Task: estimate the PBE result for AgGaO6Zr2 [P4/mmm].
Answer: density of states within about 0.2 eV of the Fermi level 0.470 states/eV per atom